## Si3Ge5 (space group P-43m), Bi substituting for Ge (next to 4 Ge), 1 in 20
GFN1-xTB (tight binding) results
calculated energy separation between the highest filled and lowest empty states: 0.000 eV

## ordered Ge1.5Si1.5N4 (space group No. 6), V_N[0] defect (site 6 of 8), 28-atom cell, from the pure elements
DFT (PBEsol) results
remark: doubtful
defect formation energy: 4.46 eV

## Mg3STe2 (space group No. 156), As_Te defect (site 1 of 2), 1 in 8
DFT (PBEsol) results
remark: doubtful: the moment doesn't fit the electron count, so bands are partly filled on this k-mesh
calculated largest Eg near the Fermi energy: 1.318 eV
calculated energy separation between the highest filled and lowest empty states: 0.000 eV

## (100) Ga3As2Sb surface (space group No. 119), 8.4 Å film
HSE06 hybrid DFT results
ionisation energy: 5.09 eV

## WSeTe, Sb_W defect in a sheet, 1 in 12
DFT (PBEsol) results
remark: doubtful
total magnetization of the cell: 1 μB

## LuGaAl2O6 (space group No. 146)
MACE-MPA-0 (machine-learned potential) results
formation energy: -2.97 eV per atom

## In2Ga2AlAs5 (space group R3m)
PET-OMAD-S (machine-learned potential) results
C44: 25.87 GPa
ν_VRH: 0.282
Vickers hardness (empirical model): 4.536 GPa
polycrystalline P-wave velocity: 4.396 km s⁻¹
polycrystalline transverse sound velocity: 2.421 km s⁻¹
elastic Debye temperature θD: 274.8 K

## (0001) 2H-elemental silver surface, 7.3 Å film
EAM (force field) results
surface energy: 0.91 J/m2
experiment: Ag (Fm-3m): mean surface energy = 1.14 J/m² (crystal-vapor)

## ordered In0.8Al0.2P0.6As0.4 (space group No. 1)
PET-OMAD-S (machine-learned potential) results
atomic volume: 25.4 Å3/atom

## Zn2InAl3O8 (space group Cm), Li substituting for Zn (site 2 of 2), 1 in 4
r2SCAN+D3(BJ)-ATM results
total magnetization of the cell: 1 μB
largest local spin magnetic moment μ_spin: 0.176 μB

## Cr2O3 (space group R-3c)
DFT (PBEsol) results
largest local spin magnetic moment μ_spin: 2.522 μB
experiment: ordered moment = 2.8 μB (for Cr, 4.2 K)

## TiMoPd2Si4 (space group No. 123), H_i[0] defect, 32-atom cell
DFT (PBEsol) results
maximum change in position of a host atom: 0.307 Å

## (100) ordered Sn0.5Si0.5O2 surface (space group No. 113), 8.9 Å film
MACE-MPA-0 (machine-learned potential) results
surface energy: 0.84 J/m2

## ordered W0.5Mo0.5S1.5Se0.5 (space group No. 156), S_Mo[0] defect (next to 6 S), 36-atom cell, from the pure elements
PBE+D3(BJ) results
defect formation energy: 5.65 eV

## LaGe2TaO8 (space group No. 119)
r2SCAN+D3(BJ)-ATM results
average electron effective mass: 2.19 m0

## (110) sphalerite-type cadmium telluride surface, 11.7 Å film
r2SCAN meta-GGA results
CBM depth below vacuum: 3.87 eV
experiment: CdTe (zinc blende, F-43m): electron affinity = 4.28 eV (300 K)